r²SCAN+rVV10 run on fluorinated monoclinic HfO2(001), with 7.6 bridging F per nm², surface F atom (bonded to 2 Hf; 0.6 Å below the surface's top heavy atom; one of 4 alike) (remark: one of several forms of this termination; the surface is metastable, as it has a lower form) finished: shortest bond length F-Hf = 2.12 Å, longest bond length F-Hf = 2.14 Å